orthorhombic BaLuSnS (space group Cmcm) | r2SCAN meta-GGA | net magnetization: 0.00 μB per atom
hexagonal Rh2Pt3Ga (space group P6_3/mcm) | DFT (PBEsol) | net magnetization: 0.00 μB per atom
monoclinic Tl2Ca3O6 (space group C2) | r2SCAN meta-GGA | net magnetization: 0.00 μB per atom
monoclinic KLaGeSe4 (space group P2_1) | r²SCAN+rVV10 | net magnetization: 0.00 μB per atom